| compound | system | method | remark | energy of the heaped or upright form less the flat-lying form [eV] |
|---|---|---|---|---|
| cluster of 5 Ru atoms on the clean Ti termination of TiN(111) | unreacted with the surface | DFT (PBEsol) | the same calculation in r2SCAN+rVV10 missed its lab check; includes a change of the slab's own moment; a much lower form may have been missed; a larger cell may hold a lower, longer shape; the slab's magnetism may be an artefact; the heaped form may be barely stable, or a saddle | 5.37 |
| Ta 3-mer on clean Si(100) reconstructed p(2×2) with buckled dimers | unreacted with the surface | DFT (PBEsol) | the same calculation in r2SCAN+rVV10 missed its lab check; an atom lies within the surface; rests on an intact structure that is metastable against reacting with the surface; the flat form isn't level | 1.09 |